Crystal, Space group, System, Functional, Remark, Result
PtPd₂Au, C2/m, "Li_Au center, 1 in 9", HSE06, -, density of states within about 0.4 eV of the Fermi level 0.826 states/eV per atom
GaSF, -, freestanding sheet, HISS, -, ionization energy 9.8 eV
AgBGeO4, I-4, "neutral Ge vacancy, 28-atom cell", r2SCAN, -, mean outward shift of the defect site's first shell of neighbours 0.414 Å; largest shift of a host atom 0.855 Å
RuCoNiAl, -, "(100) slab, about 7 Å thick, with Pt for the outermost Al", HSE06, doubtful, work function 4.6 eV
Cd5S2Se2Te, Cm, "(010) surface, 4.3 Å film", HISS, doubtful: it includes the strain energy of another functional's geometry, surface energy 0.3 J/m²
ordered Sc₀.₂In₀.₆Ga₀.₂N, R3m, "Sn_In center (site 1 of 3), 1 in 9", HSE06, doubtful: it includes the strain energy of another functional's geometry, substitution energy 0.7 eV
ordered CdS₀.₇₅Te₀.₂₅, R3m, "Cl_S center (site 2 of 3), 1 in 12", r2SCAN, -, substitution energy 0.5 eV
Li₂CaI₄(110) surface, C2/m, 8.6 Å film, LDA, -, calculated smallest direct gap 3.709 eV